Calculated properties

[DFT-r2SCAN] amorphous InGaZnO4 (cooled at 270 K/ps), Zn atom (bonded to 5 O; 3.81 Å from the defect) at an O vacancy holding one H (charge +1; as H on metal; the missing O was bonded to 2 In and 2 Ga; nearest metals Ga at 1.8 Å, In at 2.1 Å, Ga at 2.3 Å, In at 2.5 Å and In at 3.6 Å) (remark: such values missed their lab check; a learned potential made the glass): ⁶⁷Zn NQCC (C_Q) = -10.2 MHz, electric-field-gradient (EFG) asymmetry η = 0.74